Computed values

Q: What does r2SCAN give for hexagonal Li<sub>3</sub>Zn<sub>2</sub>Sn<sub>4</sub> (P6<sub>3</sub>/mmc, hexagonal)?
A: The ΔH<sub>f</sub> is -0.28 eV per atom.

Task: estimate the HSE06 result for monoclinic EuSi(PO<sub>4</sub>)<sub>2</sub> (C2/m, monoclinic).
Answer: ΔH<sub>f</sub> -2.69 eV per atom

Q: What does PBE give for Ni2Hf3Ta2O13 (Pmm2)?
A: The ΔH<sub>f</sub> is -2.63 eV per atom.

Q: What does r2SCAN give for tetragonal Li<sub>2</sub>MnSiS<sub>4</sub> (I-4, tetragonal)?
A: The ΔH<sub>f</sub> is -1.20 eV per atom.

Task: estimate the r2SCAN result for orthorhombic YCo<sub>2</sub>In (Pmma, orthorhombic).
Answer: ΔH<sub>f</sub> -0.29 eV per atom

Q: What does r2SCAN give for Y2Hf2O7 (P1)?
A: The ΔH<sub>f</sub> is -3.84 eV per atom.

Q: What does r2SCAN+rVV10 give for trigonal Be<sub>2</sub>GaAsTe<sub>2</sub> (P3m1, trigonal)?
A: The ΔH<sub>f</sub> is -0.44 eV per atom.

Q: What does r2SCAN+U give for monoclinic lithium manganese orthosilicate (Pm, monoclinic)?
A: The ΔH<sub>f</sub> is -2.61 eV per atom.

Task: estimate the PBE result for trigonal rubidium hexafluorozirconate (P-3m1, trigonal).
Answer: ΔH<sub>f</sub> -3.40 eV per atom

Q: What does r2SCAN give for NbMoSi2N5 (R3m)?
A: The ΔH<sub>f</sub> is -1.10 eV per atom.

Task: estimate the r2SCAN result for hexagonal NaAg<sub>3</sub>Bi<sub>2</sub>O<sub>6</sub> (P6<sub>3</sub>22, hexagonal).
Answer: ΔH<sub>f</sub> -0.87 eV per atom

Task: estimate the r2SCAN result for orthorhombic CaCo<sub>2</sub>Ga<sub>3</sub> (Cmcm, orthorhombic).
Answer: ΔH<sub>f</sub> -0.34 eV per atom